Computed values

Calculations on the band of the O-H stretch of weakly hydrogen-bonded OH bonded to Si (one mode per cell) at the reacting site before the step O-Ru(C5H5)* + H2O → O-Ru(OH)* + CpH (earlier: RuCp2 binds at O-H and loses Cp as CpH) on α-cristobalite SiO2(101) with 4.9 single silanols per nm² (1.6 nm² cell) with rev-vdW-DF2 (remark: such values missed their lab check in r2SCAN+rVV10) yield a harmonic wavenumber of 3527 1/cm.